First-principles data

crystal & case & theory & remark & energy of adsorption, negative when adsorption is favorable [eV] \\
\hline
pyrrole adsorbed on α-quartz SiO2(0001) with 9.7 geminal silanols per nm² & molecular adsorbate, areal density 0.70 nm⁻² & r2SCAN+rVV10 & this method missed its lab check & -0.51 \\